DFT results

[r2SCAN] beta-tungsten, Si at a substitutional site (12-fold site), 1 in 32 (remark: doubtful): ΔE_sub = 0.2 eV
[PBEsol] Al5Ni2Co2Pt (Cm): mean density of states in a window of roughly ±0.4 eV centred on EF = 0.607 states/eV per atom, DOS spin polarization near EF = -4.48 %, maximum local spin moment = 0.212 Bohr magnetons
[optB86b-vdW] atokite (SnPd3), substitutional Mn on the Sn site, 1 in 8 (remark: doubtful: it includes the strain energy of another functional's geometry): ΔE_sub = 1.6 eV
[r2SCAN] SrHfO3 (strontium hafnate) (R-3), neutral Hf self-interstitial, 30-atom cell: calculated largest energy gap near the Fermi level = 3.084 eV, calculated E_LUMO − E_HOMO = 0.214 eV; vs measured: undoped SrHfO3 (cubic perovskite, Pm-3m): band gap = 6.1 eV